First-principles data

With r2SCAN, we obtain for KBrCl6 (C2/m) ([100]–[010] shear strain: +4.5%) a strain energy per atom of 0.446 meV atom⁻¹ and a shear component of the stress tensor of 0.095 GPa. With CHGNet 0.3.0 (machine-learned potential), we obtain for CsScMnI6 (P312) ((0001)-plane biaxial strain: -3%) a strain energy per atom of 3.449 meV atom⁻¹ and an average in-plane stress (tensile positive) of -0.370 GPa. Calculations on PtPdSi2 (P21/m) (-1% biaxial strain in the (100) plane) with MACE-MPA-0 (machine-learned potential) yield a strain energy per atom of 2.587 meV atom⁻¹ and an average in-plane stress (tensile positive) of -2.824 GPa. Calculations on Co2HfSi2 (I4/mmm) (+3% uniaxial strain along [110]) with PET-OMat-S (machine-learned potential) yield a strain energy per atom of 9.780 meV atom⁻¹ and a σ_uniaxial (tensile > 0) of 7.444 GPa. With PBEsol, we obtain for CsRbAg6Te4 (C2/m) ([001] axis strained uniaxially by +1.6%) a strain energy per atom of 0.383 meV atom⁻¹ and a σ_uniaxial (tensile > 0) of 0.216 GPa. With r2SCAN, we obtain for Pt3Ir2Co5 (P3m1) (+0.75% biaxial strain in the (0001) plane) (remark: doubtful) a strain energy per atom of 2.120 meV atom⁻¹. Calculations on CaAuGa6 (P4/mmm) ((001)-plane biaxial strain: +1.5%) with PBEsol yield a strain energy per atom of 1.489 meV atom⁻¹ and an average in-plane stress (tensile positive) of 0.820 GPa. Calculations on RbKBrI (P4/mmm) ((110)-plane biaxial strain: +1.6%) with LDA yield a strain energy per atom of 2.611 meV atom⁻¹ and an average in-plane stress (tensile positive) of 0.634 GPa. Calculations on YBiO4 (I4_1/amd) ((001)-plane biaxial strain: -1.6%) with PBEsol yield a strain energy per atom of 5.059 meV atom⁻¹ and an average in-plane stress (tensile positive) of -3.091 GPa. With MACE-MPA-0 (machine-learned potential), we obtain for Ta3B2 (P4/mbm) ([100] axis strained uniaxially by +0.5%) a strain energy per atom of 0.446 meV atom⁻¹ and a σ_uniaxial (tensile > 0) of 2.246 GPa. With rVV10, we obtain for C2H6Cl5TaTe (Cmc2_1) ([010]–[001] shear strain: +5.4%) a strain energy per atom of 1.051 meV atom⁻¹ and a shear component of the stress tensor of 0.358 GPa. With PET-MAD-S 1.6+D3(BJ) (machine-learned potential), we obtain for X2-Sc2SiO5 (ε_biax = +1.5% in the (001) plane, all other strains zero) a strain energy per atom of 5.912 meV atom⁻¹ and an average in-plane stress (tensile positive) of 5.279 GPa. With PBEsol, we obtain for AgCd2AlSe4 (Cm) ([100] axis strained uniaxially by -3%) a strain energy per atom of 2.874 meV atom⁻¹ and a σ_uniaxial (tensile > 0) of -1.067 GPa. With Tersoff (force field), we obtain for 15R-SiC (R3m) ([11-20]–[1-100] shear strain: +1.5%) a strain energy per atom of 1.514 meV atom⁻¹ and a shear component of the stress tensor of 3.206 GPa. With r2SCAN, we obtain for Pt8Sn (I4/mmm) (ε_biax = +1.6% in the (110) plane, all other strains zero) (remark: doubtful) a strain energy per atom of 12.69 meV atom⁻¹. Calculations on Y4Au3Zn (P4/mmm) ((001)-plane biaxial strain: -3%) with r2SCAN+SOC (remark: doubtful) yield a strain energy per atom of 16.42 meV atom⁻¹. With LDA, we obtain for RbYS2 (R-3m) ([11-20]–[0001] shear strain: +3.6%) a strain energy per atom of 3.403 meV atom⁻¹ and a shear component of the stress tensor of 1.188 GPa. Calculations on Cu3Ge (Pm-3m) ([001]–[110] shear strain: +0.75%) with MACE-MPA-0 (machine-learned potential) yield a strain energy per atom of 0.082 meV atom⁻¹ and a shear component of the stress tensor of 0.271 GPa. With optB88-vdW, we obtain for Ge2STe (R3m) (+1.5% biaxial strain in the (0001) plane) a strain energy per atom of 2.994 meV atom⁻¹ and an average in-plane stress (tensile positive) of 1.237 GPa. Calculations on Mg3BN3 (P4/mmm) ([001] axis strained uniaxially by +1%) with MS1 yield a strain energy per atom of 0.760 meV atom⁻¹ and a σ_uniaxial (tensile > 0) of 2.609 GPa. Calculations on Ti5In4Ga (P4/mmm) (+3% uniaxial strain along [110], other dimensions held) with PET-OMat-S (machine-learned potential) yield a strain energy per atom of 7.143 meV atom⁻¹ and a σ_uniaxial (tensile > 0) of 3.965 GPa. Calculations on Ba2Ru2AsPF2 (Imma) ([100]–[001] shear strain: +1.5%) with r2SCAN yield a strain energy per atom of 0.536 meV atom⁻¹ and a shear component of the stress tensor of 0.576 GPa. With MACE-MPA-0 (machine-learned potential), we obtain for L21 TiCu2Al ((111)-plane biaxial strain: -2.4%) a strain energy per atom of 17.06 meV atom⁻¹ and an average in-plane stress (tensile positive) of -8.603 GPa. With PBEsol, we obtain for vacancy-ordered double perovskite Cs2PtCl6 (Fm-3m) ([110] axis strained uniaxially by +1.6%) a strain energy per atom of 0.286 meV atom⁻¹ and a σ_uniaxial (tensile > 0) of 0.254 GPa. Calculations on Ag5Au2 (I4/mmm) ((100)-plane biaxial strain: +2%) with EAM (force field) yield a strain energy per atom of 6.330 meV atom⁻¹ and an average in-plane stress (tensile positive) of 2.896 GPa. With MACE-MPA-0 (machine-learned potential), we obtain for Y7Ni2TeSe (Imm2) ([001] axis strained uniaxially by +0.5%) a strain energy per atom of 0.124 meV atom⁻¹ and a σ_uniaxial (tensile > 0) of 0.306 GPa. Calculations on CsLaS2 (R-3m) (+1.6% biaxial strain in the (11-20) plane, other dimensions held) with PBEsol yield a strain energy per atom of 4.416 meV atom⁻¹ and an average in-plane stress (tensile positive) of 1.414 GPa. With r2SCAN, we obtain for La4PdO7 (C2/m) ([001] axis strained uniaxially by +0.5%) a strain energy per atom of 0.102 meV atom⁻¹ and a σ_uniaxial (tensile > 0) of 0.592 GPa. Calculations on RuFe2ZnC (P4/mmm) (uniaxial [001] strain of +3.6%, laterally clamped) with PBEsol yield a strain energy per atom of 21.31 meV atom⁻¹ and a σ_uniaxial (tensile > 0) of 16.08 GPa. Calculations on FeIr3 (Pm-3m) ([001] axis strained uniaxially by +1.6%) with PET-OMat-S (machine-learned potential) yield a strain energy per atom of 2.977 meV atom⁻¹ and a σ_uniaxial (tensile > 0) of 4.319 GPa. Calculations on Mn2Fe3Co2 (Cm) (+3.6% shear strain between [010] and [001]) with r2SCAN (remark: doubtful) yield a strain energy per atom of 4.065 meV atom⁻¹ and a shear component of the stress tensor of 2.934 GPa. With MACE-MPA-0 (machine-learned potential), we obtain for Rb4SiO4 (P-1) ([100] axis strained uniaxially by -2%) a strain energy per atom of 1.251 meV atom⁻¹ and a σ_uniaxial (tensile > 0) of -0.977 GPa.